{"formula": "Cu2Pt3Nd", "sg": "P6/mmm", "xc": "DFT (r2SCAN)", "bulk modulus K [GPa]": 173}
{"formula": "MoNCl3", "sg": "P-1", "xc": "r2SCAN+D4", "bulk modulus K [GPa]": 12}
{"formula": "Ni13Al4Sb2Si2O28", "sg": "C2/m", "xc": "r2SCAN+U", "bulk modulus K [GPa]": 172}
{"formula": "Ga17ZnNb36C18", "sg": "P-6m2", "xc": "DFT (r2SCAN)", "bulk modulus K [GPa]": 186}
{"formula": "Pd2Co13", "sg": "P-1", "xc": "DFT (r2SCAN)", "bulk modulus K [GPa]": 198}
{"formula": "Ca3P2", "sg": "C2/m", "xc": "r2SCAN+rVV10", "bulk modulus K [GPa]": 44}
{"formula": "YRbTe2", "sg": "P63/mmc", "xc": "r2SCAN+rVV10", "bulk modulus K [GPa]": 32}
{"formula": "AgY2Te", "sg": "Cmcm", "xc": "r2SCAN+rVV10", "bulk modulus K [GPa]": 68}
{"formula": "V2CrO5", "sg": "C2/c", "xc": "DFT (r2SCAN)", "bulk modulus K [GPa]": 222}
{"formula": "PdCo8Ge8Te7", "sg": "P1", "xc": "DFT (r2SCAN)", "bulk modulus K [GPa]": 112}
{"formula": "Re2NaO6", "sg": "P4/mmm", "xc": "DFT (r2SCAN)", "bulk modulus K [GPa]": 251}
{"formula": "ordered Rb0.5Na2.5Bi", "sg": "P3m1", "xc": "r2SCAN+rVV10", "bulk modulus K [GPa]": 15}